First-principles data

formula  symmetry  case  functional  remark  result
wurtzite-type GaN with strontium substituted on 25% and germanium on 25% of the cation sites  -  stress-free, Ga₂₄Sr₁₂Ge₁₂N₄₈ SQS supercell, one configuration  r²SCAN+rVV10  the gap is narrow, which makes responses unsure  mean Born effective charge of N (perpendicular to c) -2.75 e; mean Born effective charge of N (along c) -2.79 e
low-density a-InGaZnO₄ model with ρ = 5.53 g·cm⁻³  -  O atom (bonded to 1 Ga and 2 Zn; 3.10 Å from the defect) at interstitial H (charge +1; as a hydroxyl; nearest metals Ga at 2.4 Å, In at 2.7 Å, Ga at 2.8 Å, Zn at 2.9 Å and In at 3.5 Å)  r2SCAN  not checked against measurements; a learned potential made the glass; without the cell's charged background, about 0.2 eV higher per unit of positive charge; with the core hole its sign may differ  initial-state O 1s binding-energy shift (relative to its element's mean in the defect-free film) -0.77 eV; initial-state O 1s binding-energy shift (relative to the same atom without the defect) -0.30 eV
ordered Hf₀.₅Zr₀.₅O₂  Pc, monoclinic  Ga_Hf, polar orthorhombic phase, Hf and Zr in alternate (001) planes, charge +1, spin 1, about C1 symmetry, nucleus: Zr with 7 O at 2.02 to 2.35 Å, 2.35 Å from the atom with the most spin  DD-PBE0 on HSE06 geometries  a lower, rearranged state exists  quadrupole coupling eQVzz/h of ⁹¹Zr -42.9 MHz; net spin on the atom (in its Voronoi cell) -0.010 electrons
gas-phase ligand exchange Ir(acac)(CO)2 + AlI3 → IrI(CO)2 + Al(acac)I2  -  acac: acetylacetonate  transition-state theory with Eckart tunneling on ωB97M-V//ωB97X-D3(BJ)  not checked against measurements; in ωB97M-V at 300 °C it's limited by collisions, so only an upper bound; one step's saddle wasn't found in DFT; overstated, as the saddle lies below the reactants  log10 of the reaction probability per collision (100 °C, high-pressure limit) 0.0; log10 of the reaction probability per collision (200 °C, high-pressure limit) 0.0; log10 of the reaction probability per collision (300 °C, high-pressure limit) 0.0; log10 of the reaction probability per collision (400 °C, high-pressure limit) -0.1
removal of SH from gaseous SeCl(SH) to leave SeCl  -  -  PBE0-D3(BJ)//ωB97X-D3(BJ)  not checked against measurements  bond dissociation energy at 0 K 2.44 eV
calcium-doped HfO₂, antipolar orthorhombic phase (Pbca), 3.12% of cation sites doped, 1.56% of oxygen sites vacant as compensation  -  coherent with the (001) plane of the polar phase at +1% biaxial strain, in its own most stable orientation, one SQS supercell (Hf₃₁CaO₆₃)  HSE06 on r²SCAN+rVV10 geometries  not checked against measurements  highest filled level relative to the polar Pca21 film's (aligned at the anions) -0.10 eV; lowest empty level relative to the polar Pca21 film's (aligned at the anions) 0.26 eV
silylation channel of the gas-phase RhCl₃ + Si₂H₆ reaction leading to Rh(SiH₃)Cl₂ + SiH₃Cl  -  -  PBE0-D3(BJ) on a saddle from the learned potential OrbMol-v2  not checked against measurements; DFT didn't confirm this saddle; a ground state's spin is unsure  transition-state electronic energy relative to the separated reactants (triplet path) -75.0 kJ/mol
acetic acid adsorbed on bare cubic TaN(100), distorted  -  adsorbed without dissociation, 0.65/nm²  r²SCAN+rVV10  the thin slab distorts; the surface is metastable, as it has a lower form; at best metastable, as a reacted form is lower in r2SCAN+rVV10  deformation energy of the surface 0.47 eV; deformation energy of the adsorbate 2.73 eV; interaction energy of the deformed adsorbate and surface -5.21 eV; nonlocal dispersion term of the adsorption energy -0.36 eV
O vacancy in the near-interface region of amorphous HfO₂ on a single WSe₂ layer  -  2.0 Å into the amorphous HfO2 from interface 1, total charge +2, reaction: H in the O vacancy + H on a nearby anion → the vacancy + H2  HISS  one path at one site in one model; an end point may not be fully relaxed; not checked against measurements  reverse barrier 0.31 eV
O-deficient orthorhombic Pca2_1 HfO₂ with uncompensated vacancies on 1.56% of the O sites  -  (111) film at +2% biaxial strain, Hf32O63 cell, uniform polarization reversal through the tetragonal structure  r²SCAN+rVV10  -  mean travel of the anions relative to the cations 0.547 Å; effective charge of an anion over its travel -1.93 e
oxygen vacancy in TiN(001)/a-SiO₂/TiN(001) stack (+1.7 O/nm²)  -  interface #1, 2.0 Å from the electrode's outermost atomic layer, first shell of 2 Si and 1 Ti, 8.6×10¹³/cm²  LAK  one site in one model; not checked against measurements  formation energy at the electrode's Fermi level (against O2 molecules) 5.59 eV; scavenging energy to move this site's O into the electrode (negative if favourable) (on an inner site of the electrode's N, which is pushed towards the interface or into it) 3.40 eV; scavenging energy to move this site's O into the electrode (negative if favourable) (in a vacancy of N that the electrode already has) 1.07 eV; energy to move this site's O to the nearer interface (negative if favourable) 1.60 eV
amorphous SiO₂ with a surface OH density of 4.1 nm⁻²  -  O atom (in C3H9O3Si; bonded to C and Si; one of 2 alike) of the adsorbed product of the step O-H* + SiPh(OMe)3 → O-Si(OMe)3* + C6H6, coverage = 0.69/nm2  PBEsol ΔSCF on r²SCAN+rVV10 geometries  not checked against measurements; one small patch, and a learned potential made the glass; the surface is metastable, as it has a lower form; the product may have lower forms  core-level O 1s binding-energy shift (relative to O bonded to C and Si in gaseous SiPh(OMe)3) 0.32 eV
aqueous cleavage of the Ge-O bond of GeH2(GeH3)-OH (a cluster model of germanium) by HF2⁻  -  3 added explicit waters, c(etchant) = 1 mol/L, along the associative path  r²SCAN-D4/SMD//B3LYP-D4  this method missed its lab check  Gibbs energy of the reactant complex relative to the separated reactants (25 °C) 13.7 kJ/mol; Gibbs energy of the intermediate relative to the separated reactants (adduct, 25 °C) 25.6 kJ/mol; Gibbs energy of the product complex relative to the separated reactants (25 °C) 7.6 kJ/mol
Cu–C₂H₄ bond cleavage in gas-phase Cu(C₂H₄)  -  -  ωB97M-V//ωB97X-D3(BJ)  not checked against measurements  bond dissociation energy at 0 K 0.22 eV
amorphous Si₃N₄ surface with 4.3 NH₂ nm⁻² and 4.3 NH nm⁻²  -  reaction NH2* + ethanedithiol → C2H5S2* + NH3 (ethanedithiol = 1,2-ethanedithiol), lateral cell area 1.16 nm², under 10 Pa of gas  transition-state theory on ωB97M-V//r²SCAN+rVV10  r2SCAN+rVV10 missed its lab check on sticking probabilities; a higher saddle may lie on the way; its edge-sharing tetrahedra may be unusually reactive; one patch of a glass that a learned potential made; the saddle covers only part of the step; the slab has a lower form  log10 of the net rate per site in s⁻¹, ignoring competing reactions (150 °C) -5.3; log10 of the net rate per site in s⁻¹, ignoring competing reactions (250 °C) -4.5; log10 of the net rate per site in s⁻¹, ignoring competing reactions (350 °C) -4.0; log10 of the net rate per site in s⁻¹, ignoring competing reactions (450 °C) -3.6
reaction TaF₄Cl(g) + e⁻ → TaF₃Cl⁺(g) + F(g) + 2e⁻  -  -  ωB97M-V//ωB97X-D3(BJ)  not checked against measurements  thermochemical threshold energy at 0 K 13.38 eV